{"formula": "CdAu2GeS4", "sg": "Pna21", "xc": "HSE06", "calculated VBM–CBM gap [eV]": 2.86}
{"formula": "ZnAl2O4 spinel", "sg": "Fd-3m", "xc": "HSE06", "calculated VBM–CBM gap [eV]": 5.99}